Calculated properties

1. rhombohedral Rb3Y3SnS8 [R-3m, No. 166]: r2SCAN+rVV10 shifted to the HSE06 gap theoretical absorption onset energy minus bandgap 0.15 eV, direct absorption onset at α = 10 μm⁻¹ 3.50 eV, direct optical absorption coefficient α at λ = 589 nm 1.4 per μm, theoretical maximum power conversion efficiency of a 0.5 μm thick solar cell from direct absorption 22.5 %
2. rhombohedral Na7Ba14CaN6 [R-3c, No. 167]: r2SCAN+rVV10 theoretical band gap 0.00 eV
3. Ti3Rh2Pd [P4/mmm]: DFT (r2SCAN) formation energy -0.71 eV atom⁻¹
4. tetragonal BaSr4Mg5 [P4/mmm, No. 123]: DFT (r2SCAN) second-order elastic constant C11 26.1 GPa, second-order elastic constant C12 17.0 GPa, second-order elastic constant C13 15.8 GPa, second-order elastic constant C33 26.2 GPa, second-order elastic constant C44 19.3 GPa, second-order elastic constant C66 20.9 GPa
5. tetragonal La2Ni3IrGa4 [P-4m2, No. 115]: DFT (r2SCAN) plasma energy ħω_p 3.95 eV, root-mean-square Fermi velocity 4.10 ×10⁵ m/s, figure of merit ρ0λ 13.6 ×10⁻¹⁶ Ω m², minimum unscreened plasma frequency 2.68 eV, largest intraband plasma frequency 4.45 eV, electrical resistivity times electron mean free path (ρ·λ) for transport along the best axis 10.7 ×10⁻¹⁶ Ω m²
6. tetragonal CrRhO4 [I41md, No. 109]: r2SCAN+U CIELAB lightness L* 51, CIE a* 3, CIELAB b* (+ yellow, − blue) -10, C* (CIELAB color) 10
7. triclinic Rb2SbO(OH)5 [P-1, No. 2]: DFT (r2SCAN) average QTAIM atomic volume of Rb 24.6 Å^3, average QTAIM atomic volume of Sb 9.2 Å^3, average QTAIM atomic volume of O 16.3 Å^3, average QTAIM atomic volume of H 2.0 Å^3
8. orthorhombic Co5PdPt6 [Cmmm, No. 65]: DFT (r2SCAN) zz component of the Pd electric-field-gradient tensor in its principal axis system -2.75 ×10²¹ V/m², EFG asymmetry (Pd) 0.17, magnitude of the Pd quadrupole coupling constant 43.9 MHz, highest ν_NQR(Pd) 13.1 MHz
9. mercury thioindate thiospinel: DFT (r2SCAN) 5d-projected electron count per Hg site in the occupied bands 9.9, occupied Hg 5d band centre relative to the VBM -6.05 eV, 5s-projected electron count per In site in the occupied bands 0.9, occupied In 5s band centre relative to the VBM -5.69 eV, 5p-projected electron count per In site in the occupied bands 1.5, 3p-projected electron count per S site in the occupied bands 4.8
10. orthorhombic CrRh6Ga5 [Cmmm, No. 65]: DFT (r2SCAN) formation energy -0.67 eV atom⁻¹
11. monoclinic Ag2AuGa8 [C2/m, No. 12]: DFT (r2SCAN) interband part of Im ε(ω) at a photon energy of 3 eV 12, interband part of Im ε(ω) at a photon energy of 5 eV 3.3
12. La2AgAuSi2 [P-6m2]: DFT (r2SCAN) second-order elastic constant C11 171 GPa, second-order elastic constant C12 58.6 GPa, second-order elastic constant C13 60.1 GPa, second-order elastic constant C33 106 GPa, second-order elastic constant C44 42.3 GPa